Simulation summary

Crystal; Space group; Theory; Result
tetragonal ZnFe₄B₄; P4̄m2; DFT-r2SCAN; net magnetic moment μ 0.90 μB/atom
PaCoGa2; Cmcm; DFT-r2SCAN; "density 10.64 g/cm³; formation energy with respect to competing phases 139 meV atom⁻¹; E_coh 4.58 eV atom⁻¹; total density of states (TDOS) at E_F 0.29 per eV per atom"
trigonal SrGe₂Se₃; P3̄m1; DFT-HSE06; computed bandgap 1.28 eV
ThFe2Si2; I4/mmm; r²SCAN, for the best-conducting or the mean polarisation; ħω_p of the lowest plasmon (most conductive polarisation or polarisation average) 16.47 eV
tetragonal ZnNa₂GeSe₄; I4̄; at 0 K, r²SCAN+rVV10; "largest component of the clamped Pockels tensor 3.71 pm/V; clamped n³r along the optimal direction 43.7 pm/V; maximum ratio of clamped n³r to the dielectric constant in the field direction 4.94 pm/V"
MgZnTe2; P-4m2; an optimally tuned hybrid with spin-orbit coupling; computed bandgap 2.91 eV
orthorhombic InCu₄Pd₅; Cmmm; DFT-r2SCAN; net magnetic moment μ 0.00 μB/atom
tetragonal NbLi₃O₄; I4̄2m; r²SCAN+rVV10; "density 3.30 g/cm³; E_coh 5.48 eV atom⁻¹"
orthorhombic Ga₃Pt₄Dy₂; Cmce; DFT-r2SCAN; ΔH_f -1.11 eV atom⁻¹
monoclinic CaBr₂Cl₄; P2/m; DFT-HSE06; computed bandgap 2.48 eV
orthorhombic BiPbO₂I; Cmcm; r²SCAN, quasi-harmonic to first order; "mean linear thermal expansion coefficient at 300 K from r2SCAN 19.7 ppm/K; mode-averaged Grüneisen parameter at 300 K calculated with the r²SCAN functional 1.46"
trigonal Pt₂BiTe₃; P3m1; r²SCAN with spin-orbit coupling; average spin splitting at the Fermi level (r2SCAN) 150 meV